Simulation summary

Compound	Symmetry	Case	Functional	Remark	Result
CdSiP2	-	(11-20) film, about 8 Å thick (on the ordered crystal's own axes)	PBEsol	-	EA 4.7 eV
SiSn	R-3m	-	HSE06@PBE	-	theoretical minimum direct band gap 1.012 eV
Sn3H	-	sheet, with F for the outermost H	PBE	-	average nearest-neighbor distance 2.414 Å; distance between the outermost atomic planes 14.74 Å; separation between a replacement atom and the closest atom in the rest of the thin film 1.950 Å
CdZnTe2	I-42d	(110) surface, 4.4 Å film	PBE	-	ionisation energy 5.5 eV
PdAuSn8	C222	(100) surface, 9.9 Å film	PBE	-	density of states within about 0.2 eV of the Fermi energy 0.473 states/eV per atom
2H-WSe2	-	vanadium incorporated on the W sublattice, 1 in 8	PBE+D3(BJ)	-	lattice parameter a 3.284 Å; length of lattice vector c 12.65 Å; ⟨d⟩ from the doped site to its 6 NNs 2.486 Å; relative change in volume per atom -0.674 %
alpha-BiFeO3	-	Mn incorporated on the Fe sublattice, 1 in 6	r2SCAN	-	total spin magnetic moment of the cell 1 μ_B; highest spin magnetic moment among all atomic sites 3.746 μ_B
Ba2TiNbS6	P-3m1	(10-10) surface, 11.7 Å film	PBEsol	-	theoretical bandgap 0.0 eV
In2Al2As3N	P3m1	-	PBEsol	-	ρ_calc 4.930 g cm⁻³; average nearest-neighbor distance 2.311 Å; lattice parameter a 3.954 Å; length of lattice vector c 25.99 Å; mean bond length at the N site for 4-fold coordination 2.213 Å; mean bond length at the As site for 4-fold coordination 2.511 Å
β-TaNO	P2_1/c	-	PBEsol	doubtful: it includes the strain energy of another functional's geometry	formation energy from the elements -2.1 eV/atom
LaZrBr2	R3m	sheet, 3 layers	vdW-DF-C09	-	density of states within about 0.2 eV of the Fermi energy 1.134 states/eV per atom
Pb3S2Se	I4/mmm	(110) surface, 12.2 Å film	PBEsol	-	EA 3.4 eV
In2SeS	Pm	sheet, 1 layer	r2SCAN+D3(BJ)	-	theoretical minimum direct band gap 2.240 eV
InGa2AlO6	Cm	-	r2SCAN+D4	-	effective mass of electrons 0.29 m_0
ZrSnTe4	C2/m	-	LDA	doubtful: it includes the strain energy of another functional's geometry	formation energy from the elements -0.4 eV/atom
In3PAs2	P3m1	(11-20) surface, 6.4 Å film	PBE+D3(BJ)	-	EA 4.4 eV